Simulation summary

HfTiO4 (Pnc2) (+2.4% biaxial strain in the (001) plane, other dimensions held) was studied in MACE-MPA-0 (machine-learned potential), where its strain energy equals 17.83 meV per atom and its average of the two in-plane principal stresses (tension taken as positive) equals 9.892 GPa.